Simulation summary

Compound, Space group, System, Theory, Result
VO2(OH), P-1, -, r²SCAN+U+rVV10, magnetic moment 0.00 μB per atom
Cs15CuPd8I16Cl32, Cm, (112) surface, r²SCAN, E_surf 0.12 J m⁻²